Simulation summary

monoclinic MgNiIr₅CdB₂ (P2/m), (100)-oriented surface by r2SCAN meta-GGA => surface energy 2.00 J/m²
trigonal ZnMnTeO₆ (P312) by r2SCAN+U => volume per atom 10.7 Å^3/atom
rhombohedral Ag₂₄(AsO₄)₇(PO₄) (R3) by HSE06 hybrid DFT => magnetization M 0.00 μB/atom
monoclinic MnIr₂ (Cm) by r2SCAN meta-GGA => calculated electronic band gap 0.00 eV
Ca10(CO3)(PO4)6 (P1) by HSE06 hybrid DFT => calculated electronic band gap 7.06 eV
tetragonal CsN₃ by HSE06 hybrid DFT => calculated electronic band gap 5.44 eV
monoclinic Ni₅As₅Te₃ (C2/m) by r2SCAN meta-GGA => magnetization M 0.00 μB/atom
Li29Mg6Ni4 (I4/mmm) by r2SCAN meta-GGA => mass per unit volume 1.30 g/cm³, formation energy with respect to competing phases 29 meV atom⁻¹, cohesive energy per atom 1.92 eV/atom, DOS at E_F 0.45 per eV per atom
orthorhombic Y₂Ge₅ (Pmmn), (001)-oriented surface by r2SCAN meta-GGA => surface energy 1.00 J/m²
monoclinic CoNi₃Ge₄ (Pm), (011)-oriented surface by r2SCAN meta-GGA => ΔE_ads of undissociated H₂ at the r²SCAN level -0.33 eV
orthorhombic PrNi₄Ru (Cmmm), (131)-oriented surface by r2SCAN meta-GGA => workfunction 3.95 eV
K2W3S4 (Pm-3m) by r2SCAN meta-GGA => magnetization M 0.00 μB/atom